First-principles data

Calculations on the HfTi3TaN4 (010) surface in Cm, #8 with RPA, on RPBE's structures yield a CO adsorption energy (RPA) of -2.77 eV.